Calculated properties

PET-MAD-S 1.6 (machine-learned potential) predicts that Mg2RhIn in Cmcm (applied [001]–[010] shear of +1.2%) has an energy relative to the unstrained cell of 0.203 meV/atom and a shear stress of 0.297 GPa.

DFT (r2SCAN) gives SnPb2S3 in P-3m1 a bulk modulus of 58 GPa.

DFT (LDA) gives YCo2Ge2 in I4/mmm a density of states within about 0.4 eV of the Fermi level of 0.713 states/eV per atom.

DFT (r2SCAN) gives TaMoSi in Pnma a volume of 15 Å³/atom.

DFT (r2SCAN) gives InAu2Sb in P2_1/m (P21/m site ordering, fraction of unlike pairs = 60%) a density of 11.89 g/cm³ and a mean distance to the nearest neighbour of 2.810 Å.

DFT (LDA) predicts that FeIr2 in P-3m1 (120° magnetic spiral) has a largest spin moment on one atom of 1.865 μB.

PET-OMat-S (machine-learned potential) predicts that LiInGeSe4 in I-4 has a volume of 27 Å³/atom.

optPBE-vdW gives Ce4CuIn3 in P4/mmm a calculated band gap of 0.0 eV.

DFT-PBEsol gives BiNbO4 in I4_1/amd a lowest optical phonon at the zone centre (negative if imaginary) of 50.43 cm⁻¹, a mean electronic relative permittivity of 5.287, a long-wavelength refractive index (mean over directions) of 2.299 and a birefringence (extraordinary less ordinary index) of 0.247.

SevenNet-0 (machine-learned potential) gives Y2Pt2In in P4/mbm an energy of formation of -1.1 eV/atom.

DFT-PBEsol predicts that PtCoSn in C2/m has a density of 13.65 g/cm³, a mean distance to the nearest neighbour of 2.650 Å, a lattice constant a of 8.972 Å, a lattice constant b of 3.805 Å, a lattice constant c of 5.489 Å and a β of the conventional cell of 104.6 °.

AM05 predicts that Ca2CoRh3 in R-3m (remark: doubtful: it includes the strain energy of another functional's geometry) has an energy of formation of -0.2 eV/atom.

rSCAN predicts that ordered HgSe0.5Te0.5 in Pmmn (remark: doubtful: it includes the strain energy of another functional's geometry) has an energy of formation of -0.1 eV/atom.

MACE-MPA-0 (machine-learned potential) predicts that FeMnNi3 in Cmcm (5 GPa) (remark: doubtful: it relaxed to a cell whose proportions differ from the given one's by over 8%) has a volume of 11 Å³/atom.

PBEsol+SOC gives MnRhCoAl in P-43m a density of states within about 0.4 eV of the Fermi level of 0.677 states/eV per atom, a largest spin moment on one atom of 3.233 μB, a largest orbital moment on one atom, in size of 0.023 μB and an energy relative to the F-43m order of 43.82 meV/atom.

PET-MAD-S 1.6 (machine-learned potential) predicts that Ge4SPoTe2 in Fmm2 ((001) plane strained biaxially by +2.4%) has an energy relative to the unstrained cell of 7.153 meV/atom and a mean in-plane stress, positive in tension of 1.651 GPa.

r2SCAN+rVV10 predicts that CBr3F3Ge in C2/m (at 3 GPa) has a mean electron mass of 1.36 m_e.

DFT (r2SCAN) gives TiW3 in Immm a calculated band gap of 0.0 eV.

DSH predicts that Na4K2I5Cl in C2/m has a calculated band gap of 5.9 eV.

SevenNet-0+D3(BJ) (machine-learned potential) gives ordered InTe0.25Se0.25S0.5 in P1 a volume of 30 Å³/atom.

DFT (r2SCAN) predicts that Ag3AuIn8 in I4_122 has an energy relative to the P422 order of -0.158 meV/atom.

LAK predicts that Sr2Au3AlGe4 in P-4m2 ([001] axis strained uniaxially by +1.6%) has a density of states within about 0.2 eV of the Fermi level of 0.278 states/eV per atom.

RPA@r2SCAN gives CsBiCl6 in R-3m an energy of formation of -1.0 eV/atom.

MACE-MPA-0 (machine-learned potential) gives Sr2As2O2S3 in C2/m a volume of 21 Å³/atom.

hybrid DFT (HSE06) predicts that In6PBi2Sb3 in Cm has an energy of formation of -0.2 eV/atom.

DFT (LDA) gives Sb2STe2 in Cm a hole mass (harmonic mean over directions) of 0.357 m_e.

DFT (r2SCAN) gives Zr2MoSi2 in P4/mbm a volume of 17 Å³/atom.

HSEsol predicts that AlB3N3P in Amm2 has a calculated band gap of 0.0 eV.

DFT-PBEsol gives Zr4P3O in Cmmm (+1.2% shear strain between [001] and [010]) a density of states within about 0.2 eV of the Fermi level of 0.515 states/eV per atom, an energy relative to the unstrained cell of 0.354 meV/atom and a shear stress of 0.592 GPa.

hybrid DFT (HSE06) gives Ag2FeSiS4 in Pc (spins up-up-down-down) a net moment of 0.0 μB/atom.

SevenNet-0 (machine-learned potential) predicts that Y2Pt4ZnGa3 in P-4m2 has a lowest optical phonon at the zone centre (negative if imaginary) of 32.44 cm⁻¹.

PBEsol+DMFT gives NbAl3 in Pm-3m a largest lasting moment of a d shell in the paramagnet of 0.097 μB, a largest instantaneous moment of a d shell of 1.704 μB and a mass enhancement of the quasiparticles of 1.069.